| compound | case | functional | remark | result |
|---|---|---|---|---|
| amorphous Si3N4 with 4.3 F and 4.3 NH per nm² | HfCl4 adsorbed, 1.16 nm² cell | transition-state theory on ωB97M-V//r²SCAN+rVV10 | not checked against measurements; one patch of a glass that a learned potential made; the slab has a lower form | Ea(molecular desorption, 250 °C) in the Arrhenius rate law 0.96 eV; log10 of the molecular desorption rate constant in s⁻¹ at 150 °C 5.3; log10 of the molecular desorption rate constant in s⁻¹ at 250 °C 7.5; log10 of the molecular desorption rate constant in s⁻¹ at 350 °C 9.0; log10 of the molecular desorption rate constant in s⁻¹ at 450 °C 10.0 |
| amorphous Al2O3 with 7.2 OH/nm² | MoOF4 adsorbed on a full inhibitor layer of acetylacetone (enol) (bound by Hacac + OH* → C5H7O2* + H2O; 3.6 per nm²), less one molecule per cell,, simulation cell cross-section 1.11 nm² | transition-state theory on r²SCAN+rVV10 | not checked against measurements; one patch of a glass that a learned potential made; the slab has a lower form; with estimated vibrations | Ea(molecular desorption, 400 °C) in the Arrhenius rate law 1.21 eV; log10 of the prefactor of molecular desorption in s⁻¹ at 400 °C 18.0; log10 of the molecular desorption rate constant in s⁻¹ at 250 °C 6.3; log10 of the molecular desorption rate constant in s⁻¹ at 400 °C 9.0; log10 of the molecular desorption rate constant in s⁻¹ at 550 °C 10.6 |
| amorphous HfO2 with 6.7 OH/nm² | 1,3-dimethylimidazol-2-ylidene adsorbed, simulation cell cross-section 1.19 nm² | transition-state theory on rev-vdW-DF2//r²SCAN+rVV10 | not checked against measurements; one patch of a glass that a learned potential made | Ea(molecular desorption, 250 °C) in the Arrhenius rate law 1.37 eV; log10 of the molecular desorption rate constant in s⁻¹ at 150 °C 1.5; log10 of the molecular desorption rate constant in s⁻¹ at 250 °C 4.6; log10 of the molecular desorption rate constant in s⁻¹ at 350 °C 6.7; log10 of the molecular desorption rate constant in s⁻¹ at 450 °C 8.2 |
| clean W(110) | dimethylbis(methylcyclopentadienyl)hafnium adsorbed on a full inhibitor layer of aniline (bound by aniline → C6H6N* + ½ H2; 2.0 per nm²), simulation cell cross-section 1.48 nm² | transition-state theory on optB88-vdW//r²SCAN+rVV10 | not checked against measurements; with estimated vibrations | Ea(molecular desorption, 250 °C) in the Arrhenius rate law 1.05 eV; log10 of the molecular desorption rate constant in s⁻¹ at 150 °C 5.8; log10 of the molecular desorption rate constant in s⁻¹ at 250 °C 8.2; log10 of the molecular desorption rate constant in s⁻¹ at 350 °C 9.8 |
| SiOCH, modeled as methylated amorphous SiO2 with 2.8 Si-CH3 and 1.4 OH per nm² | pyridine adsorbed, simulation cell cross-section 1.45 nm² | transition-state theory on r²SCAN+rVV10 | not checked against measurements; one patch of a glass that a learned potential made; the slab may have a lower form | Ea(molecular desorption, 250 °C) in the Arrhenius rate law 0.74 eV; log10 of the prefactor of molecular desorption in s⁻¹ at 250 °C 16.6; log10 of the molecular desorption rate constant in s⁻¹ at 150 °C 7.7; log10 of the molecular desorption rate constant in s⁻¹ at 250 °C 9.4; log10 of the molecular desorption rate constant in s⁻¹ at 350 °C 10.6; log10 of the molecular desorption rate constant in s⁻¹ at 450 °C 11.4 |
| clean Mo(110) | MoCl5 adsorbed on a full inhibitor layer of butylamine (bound by BuNH2 → C4H10N* + ½ H2; 5.9 per nm²), simulation cell cross-section 1.54 nm² | transition-state theory on r²SCAN+rVV10 | not checked against measurements; each molecule is taken to wait as the bound ion; it binds more strongly between the inhibitors; the adsorbed precursor is ionized, so this holds only at about one per cell; with estimated vibrations | Ea(molecular desorption, 400 °C) in the Arrhenius rate law 1.52 eV; log10 of the prefactor of molecular desorption in s⁻¹ at 400 °C 16.8; log10 of the molecular desorption rate constant in s⁻¹ at 250 °C 2.1; log10 of the molecular desorption rate constant in s⁻¹ at 400 °C 5.4; log10 of the molecular desorption rate constant in s⁻¹ at 550 °C 7.5 |
| clean Ru(0001) | dicarbonyl(cyclopentadienyl)(ethyl)ruthenium adsorbed on a full inhibitor layer of acetylacetone (enol) (bound by Hacac → C5H7O2* + ½ H2; 2.5 per nm²), less one molecule per cell,, simulation cell cross-section 1.57 nm² | transition-state theory on optB88-vdW//r²SCAN+rVV10 | not checked against measurements; it binds more strongly between the inhibitors; rates may be too high at low temperature; with estimated vibrations | Ea(molecular desorption, 250 °C) in the Arrhenius rate law 0.88 eV; log10 of the molecular desorption rate constant in s⁻¹ at 150 °C 7.5; log10 of the molecular desorption rate constant in s⁻¹ at 250 °C 9.5; log10 of the molecular desorption rate constant in s⁻¹ at 350 °C 10.8 |
| monoclinic ZrO2(-111), hydroxylated (4.5 bridging OH per nm²) | bis(cyclopentadienyl)dimethylhafnium adsorbed, simulation cell cross-section 1.33 nm² | transition-state theory on HSE06-D3(BJ)//r²SCAN+rVV10 | not checked against measurements; includes a rearrangement of the surface | Ea(molecular desorption, 250 °C) in the Arrhenius rate law 1.27 eV; log10 of the molecular desorption rate constant in s⁻¹ at 150 °C 2.8; log10 of the molecular desorption rate constant in s⁻¹ at 250 °C 5.8; log10 of the molecular desorption rate constant in s⁻¹ at 350 °C 7.7; log10 of the molecular desorption rate constant in s⁻¹ at 450 °C 9.1 |
| Cu2O(100) slab with 5.6 bridge-bonded OH per nm² (native Cu oxide model) | bis(ethylcyclopentadienyl)ruthenium adsorbed on a full inhibitor layer of acetylacetone (enol) (bound by Hacac + OH* → C5H7O2* + H2O; 2.8 per nm²), less one molecule per cell,, simulation cell cross-section 1.43 nm² | transition-state theory on r²SCAN+rVV10 | not checked against measurements; with estimated vibrations | Ea(molecular desorption, 250 °C) in the Arrhenius rate law 0.81 eV; log10 of the prefactor of molecular desorption in s⁻¹ at 250 °C 18.2; log10 of the molecular desorption rate constant in s⁻¹ at 150 °C 8.5; log10 of the molecular desorption rate constant in s⁻¹ at 250 °C 10.4; log10 of the molecular desorption rate constant in s⁻¹ at 350 °C 11.7 |
| O-terminated TiN(111) with 1 ML O on the sites of the next N layer and H on 1/3 of the O atoms | MoOCl4 adsorbed, simulation cell cross-section 0.93 nm² | transition-state theory on optB88-vdW//r²SCAN+rVV10 | not checked against measurements; includes a rearrangement of the surface | Ea(molecular desorption, 250 °C) in the Arrhenius rate law 1.79 eV; log10 of the molecular desorption rate constant in s⁻¹ at 150 °C -3.2; log10 of the molecular desorption rate constant in s⁻¹ at 250 °C 0.9; log10 of the molecular desorption rate constant in s⁻¹ at 350 °C 3.6; log10 of the molecular desorption rate constant in s⁻¹ at 450 °C 5.6 |
| clean Cu(111) | MoCl5 adsorbed on a full inhibitor layer of butylphosphonic acid (bound by BuPO3H2 → PC4H10O3* + ½ H2; 5.4 per nm²), simulation cell cross-section 1.48 nm² | transition-state theory on rev-vdW-DF2//r²SCAN+rVV10 | not checked against measurements; the adsorbed precursor is ionized, so this holds only at about one per cell; with estimated vibrations | Ea(molecular desorption, 400 °C) in the Arrhenius rate law 0.61 eV; log10 of the molecular desorption rate constant in s⁻¹ at 250 °C 11.0; log10 of the molecular desorption rate constant in s⁻¹ at 400 °C 12.3; log10 of the molecular desorption rate constant in s⁻¹ at 550 °C 13.1 |
| amorphous Ta2O5 with 4.7 OH/nm² | tetraisopropoxohafnium adsorbed, simulation cell cross-section 1.27 nm² | transition-state theory on r²SCAN+rVV10 | not checked against measurements; one patch of a glass that a learned potential made; the adsorbed molecule has a nearly broken bond; the slab has a lower form | Ea(molecular desorption, 250 °C) in the Arrhenius rate law 2.87 eV; log10 of the prefactor of molecular desorption in s⁻¹ at 250 °C 25.0; log10 of the molecular desorption rate constant in s⁻¹ at 150 °C -9.2; log10 of the molecular desorption rate constant in s⁻¹ at 250 °C -2.7; log10 of the molecular desorption rate constant in s⁻¹ at 350 °C 1.8; log10 of the molecular desorption rate constant in s⁻¹ at 450 °C 5.0 |